First-principles data

* Ba₂CaAu (R3m, no. 160), neutral O interstitial defect, supercell size: 28 atoms, reference: pure elements: GGA-PBEsol formation energy E_f -5.46 eV
* Ti3VGe4Si4 (C2), neutral Ge vacancy (next to 3 Ge, 2 Si, 2 Ti and 3 V), 36-atom cell: r2SCAN+SOC density of electronic states g(E) within roughly 0.4 eV on either side of the Fermi level 0.413 states/eV per atom
* cryolite-type Na₃NiF₆, Cl replacing F (site 2 of 3), 1-in-24 replacement: GGA-PBEsol density of electronic states g(E) within roughly 0.4 eV on either side of the Fermi level 0.247 states/eV per atom, DOS spin polarization near EF 89.29 %, total magnetization of the cell 4 μB, largest local magnetic moment (spin contribution) 0.819 μB
* Y₄AlS₃ (Cmmm, no. 65), Ga replacing Al, 1-in-4 replacement: HSE03 density of electronic states g(E) within roughly 0.4 eV on either side of the Fermi level 0.312 states/eV per atom